DFT results

Task: estimate the r2SCAN meta-GGA result for orthorhombic Y3Ga11 [Immm, No. 71].
Answer: width of hyperbolic range 0.00 eV and mean interband ε2 from 800 to 2500 nm 69

Q: What does r2SCAN meta-GGA give for Nb12MoSn3 [Pmmm]?
A: The width of hyperbolic range is 0.00 eV and the mean interband ε2 from 800 to 2500 nm is 65.

Q: What does r2SCAN meta-GGA give for Sr3PtIn3Ge2 [P-62m]?
A: The width of hyperbolic range is 0.00 eV and the mean interband ε2 from 800 to 2500 nm is 22.

Task: estimate the r2SCAN+rVV10 result for orthorhombic K2AgCl3F [Immm, No. 71].
Answer: width of hyperbolic range 1.11 eV and mean interband ε2 from 800 to 2500 nm 4.5

Q: What does r2SCAN meta-GGA give for orthorhombic CaCu4Al [Cmmm, No. 65]?
A: The width of hyperbolic range is 0.00 eV and the mean interband ε2 from 800 to 2500 nm is 24.

Q: What does r2SCAN+rVV10 give for orthorhombic In6GaBi2 [Amm2, No. 38]?
A: The width of hyperbolic range is 0.00 eV and the mean interband ε2 from 800 to 2500 nm is 83.

Q: What does r2SCAN meta-GGA give for monoclinic Mg8Pd2Cu [C2/m, No. 12]?
A: The width of hyperbolic range is 0.00 eV and the mean interband ε2 from 800 to 2500 nm is 42.

Q: What does r2SCAN meta-GGA give for orthorhombic BaNi5Sb3 [Cmcm, No. 63]?
A: The width of hyperbolic range is 0.00 eV and the mean interband ε2 from 800 to 2500 nm is 36.

Q: What does r2SCAN meta-GGA give for tetragonal ScMn4Al8 [I4/mmm, No. 139]?
A: The width of hyperbolic range is 0.00 eV and the mean interband ε2 from 800 to 2500 nm is 42.

Task: estimate the r2SCAN meta-GGA result for tetragonal SrRuPF [P4/nmm, No. 129].
Answer: width of hyperbolic range 0.41 eV and mean interband ε2 from 800 to 2500 nm 2.5

Q: What does r2SCAN meta-GGA give for tetragonal Ta2Au [I4/mmm, No. 139]?
A: The width of hyperbolic range is 0.00 eV and the mean interband ε2 from 800 to 2500 nm is 28.

Q: What does r2SCAN meta-GGA give for Rh4CuAl3 [Pmmm]?
A: The width of hyperbolic range is 0.00 eV and the mean interband ε2 from 800 to 2500 nm is 30.

Q: What does r2SCAN meta-GGA give for hexagonal SrCu3Ag2 [P6/mmm, No. 191]?
A: The width of hyperbolic range is 0.00 eV and the mean interband ε2 from 800 to 2500 nm is 29.

Q: What does r2SCAN meta-GGA give for Hf4AlC2Sb [P-6m2]?
A: The width of hyperbolic range is 0.00 eV and the mean interband ε2 from 800 to 2500 nm is 37.

Task: estimate the r2SCAN meta-GGA result for orthorhombic BaCoSi2 [Pmmn, No. 59].
Answer: width of hyperbolic range 0.19 eV and mean interband ε2 from 800 to 2500 nm 22

Q: What does r2SCAN meta-GGA give for BaMgCu2 [P63/mmc]?
A: The width of hyperbolic range is 0.00 eV and the mean interband ε2 from 800 to 2500 nm is 27.

Q: What does r2SCAN meta-GGA give for Au5SiSb [P4/mmm]?
A: The width of hyperbolic range is 0.00 eV and the mean interband ε2 from 800 to 2500 nm is 41.

Task: estimate the r2SCAN meta-GGA result for tetragonal CaCu6As4 [I4/mmm, No. 139].
Answer: width of hyperbolic range 0.00 eV and mean interband ε2 from 800 to 2500 nm 20

Q: What does r2SCAN meta-GGA give for monoclinic Mg3RhIn3 [C2/m, No. 12]?
A: The width of hyperbolic range is 0.00 eV and the mean interband ε2 from 800 to 2500 nm is 50.

Task: estimate the r2SCAN meta-GGA result for hexagonal Y2Ru3Al [P63/mmc, No. 194].
Answer: width of hyperbolic range 0.00 eV and mean interband ε2 from 800 to 2500 nm 50

Task: estimate the r2SCAN meta-GGA result for MnRuSi2 [P4/mmm].
Answer: width of hyperbolic range 0.00 eV and mean interband ε2 from 800 to 2500 nm 9.1

Q: What does r2SCAN meta-GGA give for tetragonal LaNi3Ga4 [P4/mmm, No. 123]?
A: The width of hyperbolic range is 0.00 eV and the mean interband ε2 from 800 to 2500 nm is 36.

Q: What does r2SCAN meta-GGA give for tetragonal Ni7SbP2 [I4/mmm, No. 139]?
A: The width of hyperbolic range is 0.00 eV and the mean interband ε2 from 800 to 2500 nm is 35.

Q: What does r2SCAN meta-GGA give for orthorhombic Ag5Ga3 [Pmm2, No. 25]?
A: The width of hyperbolic range is 0.00 eV and the mean interband ε2 from 800 to 2500 nm is 52.